Simulation summary

neutral Be atom interacting with a neutral Ti atom in vacuum, lowest state found, E(AB) − E(A) − E(B) by scalar-relativistic CCSD(T) (remark: not checked against measurements) => interaction energy (1.3 Å apart) 6.225 eV, interaction energy (1.4 Å apart) 4.632 eV, interaction energy (1.5 Å apart) 3.513 eV, interaction energy (1.6 Å apart) 2.695 eV, interaction energy (1.8 Å apart) 1.517 eV, interaction energy (2 Å apart) 0.679 eV
cubic perovskite SrTiO3, Mo at the Ti position by DD-RSH-CAM (remark: a charge may not be stable; less sure for a partly filled d or f shell) => transition level above valence band (0/-1) 3.26 eV, transition level below conduction band (0/-1) 1.01 eV
HfCl4 adsorbed on bare Cu(100), coverage 0.99 per nm², intact by r2SCAN+rVV10 => net Bader charge on the adsorbate -0.44 e, work function change on adsorption 0.17 eV
hydroxylated monoclinic HfO2(-111), with 2.3 terminal OH and 2.3 bridging OH per nm², intact adsorbed Hf(NEtMe)4, coverage 0.76 per nm² by r2SCAN on r2SCAN+rVV10 geometries => shift of the vacuum level by the adsorbate (relative to the adsorbate-free surface) -0.58 eV
gas-phase reaction GeH3Et → GeH3 + Et by a collision-limit estimate on ωB97M(2)//PBE0-D3(BJ) (remark: not checked against measurements) => log10 of an upper bound on the high-pressure rate constant in s⁻¹ (200 °C) -16.0, log10 of an upper bound on the high-pressure rate constant in s⁻¹ (300 °C) -9.9, log10 of an upper bound on the high-pressure rate constant in s⁻¹ (400 °C) -5.6
the gas-phase dissociative electron attachment e⁻ + GaH2(SiMe3) → GaH(SiMe3)⁻ + H by r2SCAN-D4//ωB97X-D3(BJ) (remark: not checked against measurements) => thermochemical threshold energy at 0 K 2.04 eV
bare W(110) surface, reaction Hf(NMe2)4 → C8H23HfN4* + H* (by C-H scission; Hf(NMe2)4 = tetrakis(dimethylamido)hafnium) at a full inhibitor layer of hexafluoroacetylacetone (enol) (bound by Hhfac → C5HO2F6* + ½ H2; 2.0 per nm²), less one molecule per cell,, supercell area 1.48 nm², p_gas = 10 Pa by transition-state theory on optB88-vdW//r2SCAN+rVV10 (remark: not checked against measurements; with estimated vibrations) => Arrhenius activation energy of the reaction from the adsorbed state (250 °C) 0.70 eV, log10 of the rate constant of the reaction from the adsorbed state in s⁻¹ (250 °C) 6.3, log10 of the reverse rate constant in s⁻¹ (250 °C) -3.4, log10 of the reaction probability per collision (250 °C) -2.5
beta-Ga2O3, Cl at an interstitial site, μ_i = μ_i(pure element) for every species by r2SCAN with HSE06 band edges (remark: a lower state may be missing; not checked against measurements) => formation energy with Fermi level in mid gap 3.92 eV, most stable charge with Fermi level in mid gap 1 e
PH2 adsorbed on Ir(111) by rev-vdW-DF2 (remark: this method missed its lab check) => formation energy (against PH3(g) and H2(g)) -2.17 eV
amorphous In-Ga-Zn-O (In:Ga:Zn = 4:2:3), O atom (bonded to 2 In, 1 Ga and 1 Zn; 3.20 Å from the defect) at an O vacancy holding one H (charge +1; as H on metal; the missing O was bonded to 1 In, 1 Ga and 1 Zn; nearest metals Ga at 1.9 Å, Zn at 2.3 Å, In at 2.6 Å, Zn at 3.0 Å and In at 3.5 Å) by HSE06 on r2SCAN geometries (remark: such values missed their lab check; a learned potential made the glass; the sign means little, as η is near 1) => quadrupole coupling C_Q of ¹⁷O 3.17 MHz
aqueous cleavage of the Si-O bond of SiF3-OSO2OH (a cluster model of SiO2 in sulfuric acid) by HF2⁻, 3 extra explicit H2O, [etchant] = 1 M, associative pathway by PBE0-D3(BJ)/SMD//B3LYP-D4 (remark: this method missed its lab check; the change with temperature is unreliable) => log10 of the Eyring rate per bond in s⁻¹ (80 °C, 1 mol/L of etchant) 9.3
Ru(C2H4)F4* → RuF4* + C2H4* on Ru(0001) by RPBE//rev-vdW-DF2 => activation barrier from the adsorbed reactant 0.92 eV
wurtzite AlN with Zn on 16.7% of the cation sites and Zr on 16.7% of the cation sites, (0001) film at -3% biaxial strain, one quasi-random Al32Zn8Zr8N48 cell by LDA (remark: not checked against measurements) => longitudinal sound speed along c at open circuit 8.89 km/s
(101) surface of α-cristobalite SiO2 with a single-silanol density of 4.9 nm⁻², C atom (in C3H9O3Si; bonded to 3 H and Si; one of 2 alike) of the adsorbed product of the step O-SiMe3* + O3 → O-SiMe2(CH2-OOOH)* (earlier: SiMe3(NMe2) binds at O-H and loses NMe2 as HNMe2), 0.61 nm⁻² coverage by HSE06 ΔSCF on r2SCAN+rVV10 geometries (remark: not checked against measurements; the product may have lower forms) => core-level C 1s binding-energy shift (relative to C bonded to 3 H and Si in gaseous SiMe3(NMe2)) 0.00 eV
F/Al(100) with 12.6 F atoms nm⁻² adsorbed on the originally clean surface, reaction F(g) → F(surface), surface unit cell of 1.27 nm² by r2SCAN+rVV10 (remark: this method missed its lab check; a rebuilt layer, which a real surface needn't reach) => mean reaction energy (from zero up to this coverage) -5.75 eV
calcium-doped HfO2 in the polar Pca2_1 phase, Ca on 3.12% of cation sites with compensating V_O on 1.56% of O sites, (001) film, biaxial strain ε = -3%, one quasi-random cation arrangement in a Hf31CaO63 cell by r2SCAN+rVV10 (remark: not checked against measurements) => lattice constant a 5.078 Å, lattice constant b 4.871 Å, lattice constant c 5.169 Å
(10-10) slab in vacuum with 4 cation layers cleaved from bulk wurtzite AlN (space group P6_3mc), uncovered surfaces by r2SCAN+rVV10 (remark: not checked against measurements) => mean bond length of N bound to 3 cations (at the surface) 1.80 Å, mean Bader charge of N bound to 3 cations (at the surface) -2.33 e, mean bond length of N bound to 4 cations (at the surface) 1.88 Å, mean Bader charge of N bound to 4 cations (at the surface) -2.43 e
amorphous indium gallium oxide with an atomic In:Ga ratio of 3:1, O atom (neighbours In at 2.07 Å (which has 5 O), In at 2.09 Å (6 O), In at 2.14 Å (5 O); 3.36 Å from the defect) at an O vacancy (charge +1; the missing O was bonded to 1 In and 2 Ga; nearest metals Ga at 1.7 Å, In at 2.1 Å, Ga at 2.1 Å, Ga at 3.2 Å and In at 3.2 Å) by LAK on r2SCAN geometries (remark: a learned potential made the glass; this form is never the stable one in HSE06) => net s spin on the atom (in its PAW sphere) 0.006 electrons, net p spin on the atom (in its PAW sphere) 0.055 electrons
amorphous In-Ga-Zn-O (In:Ga:Zn = 2:2:1), Zn atom (bonded to 5 O; 3.14 Å from the defect) at interstitial H (charge +1; as a hydroxyl; nearest metals Ga at 2.5 Å, Zn at 2.6 Å, In at 2.8 Å, In at 2.8 Å and In at 3.0 Å) by r2SCAN (remark: such values missed their lab check; a learned potential made the glass) => quadrupole coupling C_Q of ⁶⁷Zn 8.6 MHz, field-gradient asymmetry η 0.26
bare (100) face of TiN, MoCl5 adsorbed on a full inhibitor layer of trimethoxy(phenyl)silane (bound by SiPh(OMe)3 → SiC8H11O2* + CH3O*; 1.1 per nm²), 1.78 nm² surface unit cell by optB88-vdW//r2SCAN+rVV10 (remark: not checked against measurements; its electronic state is in doubt) => molecular adsorption energy (negative if bound) -6.45 eV
added Ga atom in a-Si3N4, charge +1, Fermi level at the gap centre, ⟨lowest-energy site⟩ averaged over the simulation cells by DD-PBE0 on r2SCAN geometries (remark: not checked against measurements; a learned potential made the glass; the guest binds to a flaw of the glass in some cells; the glass settled further in some cells) => solution energy (against a free Ga atom) -1.72 eV
Rh(111) with adsorbed AlCl by optB88-vdW//rev-vdW-DF2 (remark: the same calculation in rev-vdW-DF2 missed its lab check) => adsorption energy (negative if bound) -3.29 eV, formation energy (against Al(s), HCl(g) and H2(g)) -3.09 eV
non-crystalline In2O3, In atom (bonded to 5 O; 3.38 Å from the defect) at interstitial H (charge +1; as a hydroxyl; nearest metals In at 2.6 Å, In at 2.7 Å, In at 2.8 Å, In at 2.9 Å and In at 3.1 Å) by HSE06 on r2SCAN geometries (remark: such values missed their lab check, which had only other elements; a learned potential made the glass) => quadrupole coupling C_Q of ¹¹⁵In 137 MHz
bare Co(0001) surface, tetrakis(dimethylamido)hafnium adsorbed on a full inhibitor layer of (dimethylamino)trimethylsilane (bound by SiMe3(NMe2) → SiC5H14N* + ½ H2; 2.0 per nm²), 1.47 nm² surface unit cell by transition-state theory on r2SCAN+rVV10 (remark: not checked against measurements; with estimated vibrations) => Arrhenius activation energy of molecular desorption (250 °C) 0.76 eV, log10 of the prefactor of molecular desorption in s⁻¹ (250 °C) 19.1, log10 of the rate constant of molecular desorption in s⁻¹ (150 °C) 10.0, log10 of the rate constant of molecular desorption in s⁻¹ (250 °C) 11.7, log10 of the rate constant of molecular desorption in s⁻¹ (350 °C) 12.9